First-principles data

r²SCAN+rVV10 predicts that the point defect B<sub>Se</sub> in GeAsSe (Pnna, no. 52) has an unpaired electron count at charge +1 of 0.0, an unpaired electron count at charge 0 of 1, an unpaired electron count at charge -1 of 0.0, an unpaired electron count at charge -2 of 1, an unpaired electron count at charge -3 of 0.0 and a local magnetic moment on the B atom in charge state 0, within its PAW sphere of 0.02 μ_B.
r2SCAN meta-GGA gives the point defect Co<sub>i</sub> in monoclinic hafnium dioxide (remark: a lower state may be missing) an unpaired electron count at charge +4 of 3, an unpaired electron count at charge +3 of 2, an unpaired electron count at charge +2 of 1, an unpaired electron count at charge 0 of 1, an unpaired electron count at charge -1 of 0.0 and a local magnetic moment on the Co atom in charge state +4, within its PAW sphere of 2.08 μ_B.
r2SCAN meta-GGA gives the point defect Au<sub>Zn</sub> in zinc-blende ZnSe an unpaired electron count at charge 0 of 1 and an unpaired electron count at charge -1 of 0.0.
r2SCAN meta-GGA gives the point defect Cr<sub>Cu</sub> in cuprite (dicopper oxide) an unpaired electron count at charge +1 of 4, an unpaired electron count at charge 0 of 5, a local magnetic moment on the Cr atom in charge state +1, within its PAW sphere of 3.32 μ_B and a local magnetic moment on the Cr atom in charge state 0, within its PAW sphere of 3.47 μ_B.
r2SCAN meta-GGA predicts that the point defect Cr<sub>In</sub> in ordered In<sub>0.125</sub>Al<sub>0.875</sub>N (Cm, no. 8) (ordered alloy) has an unpaired electron count at charge +3 of 0.0, an unpaired electron count at charge +2 of 1, an unpaired electron count at charge +1 of 2, an unpaired electron count at charge 0 of 3, an unpaired electron count at charge -1 of 4 and a local magnetic moment on the Cr atom in charge state +2, within its PAW sphere of 1.04 μ_B.
r²SCAN+rVV10 gives interstitial Mn in 2H-WSe2 (P63/mmc) (remark: a lower state may be missing) an unpaired electron count at charge +2 of 5, an unpaired electron count at charge +1 of 4, an unpaired electron count at charge 0 of 3, an unpaired electron count at charge -1 of 2, a local magnetic moment on the Mn atom in charge state +2, within its PAW sphere of 4.32 μ_B and a local magnetic moment on the Mn atom in charge state +1, within its PAW sphere of 4.00 μ_B.
r2SCAN meta-GGA predicts that the point defect W<sub>i</sub> in 3C-carborundum (remark: the spin is unsure; a lower state may be missing) has an unpaired electron count at charge +4 of 0.0, an unpaired electron count at charge +3 of 1, an unpaired electron count at charge +1 of 1, an unpaired electron count at charge 0 of 0.0, a local magnetic moment on the W atom in charge state +3, within its PAW sphere of 0.58 μ_B and a local magnetic moment on the W atom in charge state +1, within its PAW sphere of 0.44 μ_B.
r2SCAN meta-GGA predicts that the point defect Ga<sub>Mg</sub> in normal spinel magnesium aluminum oxide has an unpaired electron count at charge +1 of 0.0 and an unpaired electron count at charge 0 of 1.
r2SCAN meta-GGA gives Fe on Hf's site in HfZrO4 (Cmmm) an unpaired electron count at charge +1 of 3, an unpaired electron count at charge 0 of 4, an unpaired electron count at charge -1 of 5, an unpaired electron count at charge -2 of 4, an unpaired electron count at charge -3 of 3 and a local magnetic moment on the Fe atom in charge state +1, within its PAW sphere of 2.68 μ_B.